Q: What does HISS give for VNi (Cmmm) (lattice parameters set to VRh values) (remark: without LO-TO splitting)?
A: The highest zone-center phonon frequency is 244 cm-1.

Q: What does PBEsol give for InGa3AsBi3 (R3m) (remark: without LO-TO splitting)?
A: The highest zone-center phonon frequency is 233 cm-1.